First-principles data

## bulk ZnO in P63mc, etch reaction ZnO(s) + 2 HCl(g) + CH3CN(g) → ZnCl2(CH3CN)(g) + H2O(g)
r2SCAN+rVV10 results
overall reaction energy per atom removed: -0.56 eV